Calculated properties

Q: What does HSE give for Fe_i in diamond-cubic Ge (Fd-3m, no. 227) (remark: this charge state isn't settled)?
A: The distance from the Fe atom to its nearest neighbour, Ge (charge +1) is 2.51 Å.